Computed values

Q: What does r²SCAN+rVV10 give for Cs2BiAuF6 [Fm-3m]?
A: The cell volume per atom is 20.5 Å³ per atom.

Q: What does r²SCAN+rVV10 give for Cu3Te4Cl3 [C2221]?
A: The cell volume per atom is 27.3 Å³ per atom.

Task: estimate the r2SCAN result for LuCuMg3S5 [Imm2].
Answer: net spin moment 0.00 μ_B/atom

Task: estimate the PBEsol+DMFT at 600 K with a fixed double counting, paramagnetic result for AgV2S4 [I41/amd] (double counting: fixed, kelvin: 600).
Answer: DMFT gap in the paramagnetic phase 0.0 eV, mass renormalisation factor within DMFT 2.8, Sommerfeld constant per formula unit calculated within DMFT 62.7 mJ/(mol K²), largest long-lived local moment along one axis in paramagnetic DMFT 1.5 μB and maximum instantaneous local moment along a single axis (DMFT) 2.17 μB